DFT results

DFT-r2SCAN run on rutile stannic oxide [P4₂/mnm, tetragonal], fluorine interstitial defect finished: volume change on inserting one F atom = 4.6 Å³, M_tot(host cell + one F atom) − M_tot(host cell) = 1 μ_B
r2SCAN+rVV10 run on orthorhombic PbTi₂O₆ [Pbcn, orthorhombic], (311) surface (remark: about 0.6 eV less on a face of like energy) finished: ionization energy (IE) calculated with a semilocal XC functional = 7.81 eV, χ (semilocal DFT) = 5.51 eV
DFT-HSE06 run on cubic Dy₃Se₄ [I4̄3d, cubic] (remark: 4f levels left out) finished: calculated bandgap = 0.00 eV
DFT-r2SCAN run on orthorhombic Pt₃Sn₂ [Pnma, orthorhombic], (100) surface finished: γ_surf = 0.97 J m-2
DFT-r2SCAN run on trigonal Pt₂Ga₂Al [P3̄m1, trigonal] finished: shear modulus of elasticity = 60 GPa, Young's modulus E = 160 GPa
DFT-HSE06 run on cubic HgIn₂O₄ [Fd3̄m, cubic] finished: calculated bandgap = 1.66 eV
r2SCAN+rVV10 run on monoclinic HgZn₂Se₃ [Cc, monoclinic], (101) surface finished: γ_surf = 0.46 J m-2
DFT-r2SCAN run on hexagonal Hf₃Ru₃SiAs₂ [P6̄2m, hexagonal] finished: total magnetic moment per atom = 0.00 Bohr magnetons per atom
DFT-r2SCAN run on M6C-type W₃Fe₃C finished: maximum magnetic moment on an individual atom = 2.71 μ_B, μ0M = 1.02 T, modulus of the electron spin polarization P(EF) = 6 %, energy by which FM order is favored over the best competing order = 84 meV per magnetic atom
DFT-r2SCAN run on V2C [P-3m1], dilute Cr solute finished: enthalpy of solution of Cr substituting for V = 0.67 eV, heat of solution of chromium on the vanadium sublattice at the solubility limit = 0.67 eV, ΔV per Cr-for-V substitution = -1.2 Å³, solute–vacancy binding energy of Cr substituting for V = 0.29 eV
r2SCAN+rVV10 run on Mg3HgTe4 [I-42m] finished: heat of formation = -0.80 eV atom⁻¹
r2SCAN+rVV10 run on monoclinic Zr₃Ga₃Al [C2/m, monoclinic] finished: density = 6.57 g/cm³, formation energy with respect to competing phases = 17 meV atom⁻¹, cohesive energy = 5.09 eV atom⁻¹, D(EF) = 0.44 per eV per atom